Calculated properties

LaAlWO6 (P312); r2SCAN; energy of formation: -3.07 eV per atom
Sc8Fe2In3Ga3 (I4/mmm); PET-OMat-S (machine-learned potential); energy of formation: -0.42 eV per atom
Zr2PtPdGa2 (P-6m2); LDA (remark: doubtful: it includes the strain energy of another functional's geometry); energy of formation: -0.87 eV per atom
Ge2SbAsF10 (P1); SCAN (remark: doubtful: it includes the strain energy of another functional's geometry); energy of formation: -2.26 eV per atom
Hf4CuAg3Ge8 (I-42m); PET-OMAD-S (machine-learned potential); energy of formation: -0.39 eV per atom
Ca2LaInSe4 (P2/m); r2SCAN; energy of formation: -1.87 eV per atom
La2OS2 (Cmc21); SevenNet-l3i5 (machine-learned potential); energy of formation: -2.68 eV per atom
MgFeRhPt (F-43m); HSE06 (remark: doubtful: it includes the strain energy of another functional's geometry); energy of formation: -0.69 eV per atom
indium phosphide (InP) (P42/mnm); PET-OMat-S (machine-learned potential); energy of formation: -0.18 eV per atom [expt.: InP (F-43m): formation enthalpy -22 kcal/mol]
Sc3PdGe3 (C2/m); r2SCAN+rVV10; energy of formation: -0.96 eV per atom
CaBi (P4/mmm); r2SCAN+D3(BJ); energy of formation: -0.88 eV per atom
MgCuAs (P3m1); MACE-MPA-0 (machine-learned potential); energy of formation: -0.31 eV per atom
BaSrCaAg3O6 (Cm); r2SCAN; energy of formation: -1.63 eV per atom
SrSnTeO6 (P312); SCAN+rVV10 (remark: doubtful: it includes the strain energy of another functional's geometry); energy of formation: -2.05 eV per atom
Sb4As2S3Se6 (P-1); rev-vdW-DF2; energy of formation: -0.26 eV per atom
lanthanum oxybromide (LaOBr) (P4/nmm); HSE06 (remark: doubtful: it relaxed to a cell whose proportions differ from the given one's by over 8%); energy of formation: -3.24 eV per atom
Y2ZnAl (P4/mmm); r2SCAN; energy of formation: -0.45 eV per atom
Mg2Sc3Ag (P4/mmm); vdW-DF3-opt1 (remark: doubtful: it includes the strain energy of another functional's geometry); energy of formation: -0.12 eV per atom
SrHOI (C2/m); r2SCAN+rVV10; energy of formation: -2.16 eV per atom
Mo8Co5Ir3 (Fmm2); r2SCAN; energy of formation: -0.01 eV per atom
InAlGaN3 (Pmn21); LDA (remark: doubtful: it includes the strain energy of another functional's geometry); energy of formation: -1.02 eV per atom
BaCa4TeSe4 (C2/m); PET-OMAD-S (machine-learned potential); energy of formation: -1.94 eV per atom
Ge3Se2Te (P21/m); LDA (remark: doubtful: it includes the strain energy of another functional's geometry); energy of formation: -0.11 eV per atom
HfWC (P31m); HSE06; energy of formation: -0.44 eV per atom
Ba3Sr3Ta2N6 (Pm); PET-MAD-S 1.6+D3(BJ) (machine-learned potential); energy of formation: -1.09 eV per atom
TaV3Mn2Os2 (I4mm); RPA@r2SCAN; energy of formation: -0.28 eV per atom
Pb2HgS2I2 (C2/m); HSE06; energy of formation: -0.59 eV per atom
Cs2YbCl4 (I4/mmm); PBEsol; energy of formation: -2.31 eV per atom
SrMgP2O7 (C2); SevenNet-0+D3(BJ) (machine-learned potential); energy of formation: -2.74 eV per atom
Mn2Ni10AlGa3 (Amm2); r2SCAN (remark: doubtful: it includes the strain energy of another functional's geometry); energy of formation: -0.30 eV per atom
Zr2PtGe2 (C2/m); r2SCAN; energy of formation: -0.95 eV per atom
VMoNbS6 (Cm); r2SCAN (remark: doubtful: it includes the strain energy of another functional's geometry); energy of formation: -1.07 eV per atom